Simulation summary

vacuum-separated ZrO<sub>2</sub> (001) slab containing 6 cation planes and constructed from the non-centrosymmetric orthorhombic structure (space group Pca2_1), polar axis c, 1×2 cell, 2 OH⁻ on the positive face and 2 H⁺ on the negative face, doped with 1 Hf for Zr per 53 Å² cell, dopants in the middle layers; one-shot HSE06 on r²SCAN+rVV10 orbitals and geometries (remark: not checked against measurements); solution energy (taking up monoclinic HfO2 and giving off monoclinic ZrO2): 0.008 eV per Hf